DFT results

Formula & Symmetry & Case & Method & Result \\
\hline
BeCu2GeS4 & C2 & - & SCAN0 & computed E_g 3.04 eV \\
CaO3Pd & Cmcm & V_Ca^{0} center, supercell size: 30 atoms & GGA-PBEsol & total magnetization of the cell 2 μB; highest spin magnetic moment among all atomic sites 0.249 μB \\
O2Pu2S & P-3m1 & V_Pu^{0} center, supercell size: 30 atoms & r2SCAN meta-GGA & total magnetization of the cell 52 μB; highest spin magnetic moment among all atomic sites 4.869 μB \\
BaInRh2 & P63/mmc & (10-10) surface, 4.0 Å slab & r2SCAN meta-GGA & workfunction 2.68 eV \\
Co2Hf3Zr & Pmc21 & - & PET-OMat-S (machine-learned potential) & volume 18.3 Å3/atom \\
Ag5Cu4 & P31m & - & r2SCAN meta-GGA & electronic density of states near the Fermi level (within about 0.4 eV) 0.285 states/eV per atom \\
Pd2Ta & Immm & Al_Pd center, sublattice concentration 1/18 & GGA-PBEsol & substitutional energy -0.07 eV \\
GaIn3P3Sb & Amm2 & (010) surface, 8.4 Å slab & HSE06 hybrid DFT & CBM depth below vacuum 4.00 eV \\
Mg3O4Zn & Cm & (010) surface, 4.9 Å slab & DFT-LDA & ionization energy 5.62 eV \\
CaI6Th & R-3 & Ca_Th^{0} center, supercell size: 32 atoms & r2SCAN meta-GGA & average displacement of first-nearest-neighbor atoms away from the defect site 0.050 Å; largest displacement magnitude among host-lattice atoms 0.101 Å \\
β′-Cu4Ti & - & Mg_Ti center, sublattice concentration 1/6 & HSE06 hybrid DFT & electronic density of states near the Fermi level (within about 0.4 eV) 0.215 states/eV per atom \\
Ge2SSe3 & Cm & Te_Se center (site 3 of 3), 16.7% Te substitution & HSE06+D3(BJ) & computed widest gap in the density of states around E_F 1.547 eV; computed E_LUMO − E_HOMO 1.547 eV \\